{"formula": "LiZr2N3", "sg": "P-3m1, No. 164", "xc": "DFT-r2SCAN", "mean atomic volume [A^3/atom]": 11.9}
{"formula": "As2S9", "sg": "R32, No. 155", "xc": "G0W0 with spin-orbit coupling", "theoretical band gap Eg [eV]": 3.96}
{"formula": "MgV4O8", "sg": "Imm2, No. 44", "xc": "DFT-HSE06", "theoretical smallest direct gap [eV]": 2.31, "theoretical density [g/cm3]": 4.07, "E_hull (compound itself excluded from the hull) [meV per atom]": 84}
{"formula": "BeSi4O9", "sg": "Ccc2, No. 37", "xc": "derived from a search for surface states (r2SCAN)", "semilocal Eg(surface)/Eg(bulk) [%]": 99}
{"formula": "La3Al", "sg": "Pm-3m, No. 221", "case": "compare: structure", "xc": "RPBE against the same structure relaxed again", "RPBE energy relative to the lower-energy structure reported for its trial [meV per atom]": 19}
{"formula": "HfOS (hafnium oxysulfide)", "sg": "P4/nmm, No. 129", "xc": "r2SCAN+rVV10", "formation energy [eV/atom]": -2.82}
{"formula": "HfAu3", "sg": "Pmmn, No. 59", "xc": "DFT-r2SCAN", "magnetic moment [μB/atom]": 0.00}
{"formula": "monoclinic LaTaO4", "sg": "P21/c", "xc": "GW (G0W0@r2SCAN)", "theoretical band gap Eg [eV]": 5.48}